First-principles data

According to r2SCAN, the (0 0 1) surface of vanadium monoxide (VO) (space group P4/nmm) (slab thickness = 17.9 Å) has a surface energy of 0.89 J/m².
At the r2SCAN level, the Nb5IrRh4 (1 0 1) surface (space group P4/mmm) (slab thickness = 5.6 Å) shows a surface energy of 2.62 J/m².
At the HSE12s level, the Hf2ZrCoCu2Al3 (0 1 0) surface (space group Amm2) (slab thickness = 5.6 Å) (remark: doubtful: it includes the strain energy of another functional's geometry) shows a surface energy of 2.11 J/m².
According to r2SCAN, the Pb3S2Br2 (0 0 1) surface (space group C2/m) (slab thickness = 7.6 Å) has a surface energy of 0.07 J/m².
According to HSE06, the (100) surface of SrO2 (space group Immm) (6.3 Å film) has a surface energy of 0.83 J/m².
According to SCAN, the KHBr2 (1 0 0) surface (space group I4/mcm) (slab thickness = 14.5 Å) (remark: doubtful: it includes the strain energy of another functional's geometry) has a surface energy of 0.13 J/m².
According to PBEsol, the (11-20) surface of BaMgAuAg (space group R3m) (4.7 Å film) has a surface energy of 0.69 J/m².
At the HSE06 level, the Co2AlSi (1 1 0) surface (space group Fm-3m) (slab thickness = 3.9 Å) (remark: doubtful: it includes the strain energy of another functional's geometry) shows a surface energy of 1.76 J/m².
According to HSE06, the IrRh8 (0 0 1) surface (space group I4/mmm) (slab thickness = 3.8 Å) (remark: doubtful: it includes the strain energy of another functional's geometry) has a surface energy of 2.73 J/m².
At the r2SCAN+SOC level, the Au2Cu3Al2 (0 0 1) surface (space group C2/m) (slab thickness = 6.3 Å) (remark: doubtful: it includes the strain energy of another functional's geometry) shows a surface energy of 1.25 J/m².
According to HSE06, the MgBeSe2 (1 1 0) surface (space group I-42d) (slab thickness = 8.0 Å) has a surface energy of 0.47 J/m².
At the LDA level, the La3BiSe2 (10-10) surface (space group P-3m1) (slab thickness = 11.4 Å) (remark: doubtful: it includes the strain energy of another functional's geometry) shows a surface energy of 1.10 J/m².